DFT results

| Compound | Symmetry | Functional | Remark | Heat of formation [eV atom⁻¹] |
|---|---|---|---|---|
| Mg2YBiO6 | R3 | LDA | doubtful: it includes the strain energy of another functional's geometry | -2.62 |
| tetragonal ordered Cd$_{0.5}$Zn$_{0.5}$Te | P-4m2 | PBEsol+D3(BJ) | - | -0.29 |
| monoclinic Sr$_{2}$GeO$_{4}$ | P2$_{1}$/m | vdW-DF2 | - | -2.72 |
| orthorhombic V$_{2}$PtSi$_{2}$ | Immm | HSE06 | - | -0.56 |
| hexagonal TaTi$_{2}$C | P6$_{3}$/mmc | r2SCAN | - | -0.50 |
| orthorhombic SnPtS$_{4}$ | Imma | LDA | - | -0.54 |
| triclinic ordered Zn$_{0.25}$Cd$_{0.75}$P$_{2}$ | P1 | LDA | doubtful: it includes the strain energy of another functional's geometry | -0.13 |
| tetragonal Zr$_{3}$CuZn$_{2}$ | P4/mmm | PBEsol | - | -0.23 |